DFT results

* Al-for-Cu substitution at the Σ5 (310)[001] STGB of θ-CuAl₂, antisite areal density 1/0.91 nm⁻²: DFT-PBEsol (remark: not checked against measurements) segregation energy from a substitutional site in bulk CuAl2 (negative if bound) (most stable site) -0.01 eV